{"formula": "AsBa₄Br₅", "sg": "Immm", "xc": "GGA-PBEsol", "G_VRH [GPa]": 11.40, "VRH Young's modulus [GPa]": 29.27, "Hill-averaged Poisson ratio": 0.284, "polycrystalline longitudinal sound velocity [km/s]": 2.939, "speed of sound (shear waves, polycrystal) [km/s]": 1.613}
{"formula": "WC-type niobium nitride", "xc": "SOGGA", "average DOS within approximately ±0.4 eV of the Fermi level [states/eV per atom]": 0.158}
{"formula": "CrO₄Sn", "sg": "I4̄m2", "case": "(1 0 0) slab, 5.7-Å-thick slab", "xc": "r²SCAN", "highest spin magnetic moment among all atomic sites [μ_B]": 2.013, "average DOS within approximately ±0.2 eV of the Fermi level [states/eV per atom]": 0.249, "spin polarization near the Fermi level [%]": 100}
{"formula": "NbW3Mo6", "sg": "P21/m", "xc": "GGA-PBEsol", "remark": "without LO-TO splitting", "highest phonon wavenumber at q = 0 (without LO–TO splitting) [cm-1]": 272}